Computed values

DFT (r2SCAN) predicts that SiO2 [P6322] (+3.38% shear strain between [11-20] and [1-100]) has a mean nearest-neighbour distance of 1.610 Å, a shortest bond length from O to its first coordination sphere of 1.608 Å and a maximum distance from O to its first-shell neighbors of 1.615 Å.

DFT-PBEsol predicts that RbCu4S3 [P4/mmm] (lattice fixed to that of KCu4S3) has a mean nearest-neighbour distance of 2.417 Å and a mean distance d_avg of the 20 nearest atoms from the Rb site of 3.562 Å.